Calculated properties

Within HSE06@PBE, a sheet of HfSSe is found to have an IP of 6.3 eV.

A sheet of ordered SnSe$_{1.5}$S$_{0.5}$ was studied in HSE, where its IP equals 6.7 eV.

A sheet of GeSb$_2$SeTe$_3$ was studied in HSE (remark: doubtful: the k-points may have missed a band edge, or a crossing of bands), where its IP equals 5.1 eV.

A sheet of HfSeO was studied in rVV10 (remark: doubtful), where its IP equals 3.9 eV.

A sheet of ZnCl$_2$ was studied in PBE+D3(BJ), where its IP equals 7.9 eV.

A sheet of WMoSSe$_3$ was studied in r²SCAN (remark: doubtful), where its IP equals 5.4 eV.

Within rSCAN, a sheet of NbS$_2$I$_2$ is found to have an IP of 5.8 eV.

A sheet of WTeSe was studied in DFT-LDA, where its IP equals 5.1 eV.

Within DFT-LDA, a sheet of SnGeSeTe (remark: doubtful) is found to have an IP of 4.2 eV.

Within HSE, a sheet of ordered PbS0.25Se0.25Te0.5 (remark: doubtful) is found to have an IP of 4.8 eV.

A sheet of Bi$_2$InSbTe$_6$ (+2% in-plane biaxial strain) was studied in GGA-PBEsol (remark: doubtful), where its IP equals 5.3 eV.

A sheet of WMoS4 (-1% uniaxial strain along a shortest lattice vector) was studied in HSE06@PBE, where its IP equals 6.0 eV.

Within HSE03, a sheet of MoO$_3$ (uniaxially strained in-plane by -0.5%, normal to a shortest lattice vector) is found to have an IP of 9.4 eV.

A sheet of SnZnSe$_2$ (fixed SnZnS$_2$ cell) was studied in PBEsol+D3(BJ) (remark: doubtful), where its IP equals 4.6 eV.

Within HSE, a sheet of LiBiCl4 is found to have an IP of 8.1 eV.

Within rev-vdW-DF2, a sheet of SnS$_2$ is found to have an IP of 7.1 eV.

A sheet of MoSe2 (+0.5% uniaxial strain along a shortest lattice vector) was studied in GGA-PBEsol, where its IP equals 5.4 eV.

Within r²SCAN, a sheet of P$_2$Te$_2$S is found to have an IP of 4.6 eV.

Within HSE06@PBE, a sheet of In$_2$Ga$_2$SSe$_3$ (-0.75% in-plane biaxial strain) (remark: doubtful) is found to have an IP of 6.5 eV.

A sheet of ordered AlSe$_{0.5}$S$_{0.5}$ was studied in GGA-PBEsol (remark: doubtful), where its IP equals 6.1 eV.

A sheet of Bi3SbTe6 (+1.2% biaxial strain in its plane) was studied in r²SCAN, where its IP equals 5.4 eV.

Within GGA-PBE, a sheet of InS is found to have an IP of 6.4 eV.

A sheet of Mo2Te3S (+4.8% biaxial strain in its plane) was studied in HSE06@PBE (remark: doubtful), where its IP equals 4.8 eV.

A sheet of LaYGeI$_2$ (-0.75% in-plane biaxial strain) was studied in r²SCAN (remark: doubtful), where its IP equals 5.0 eV.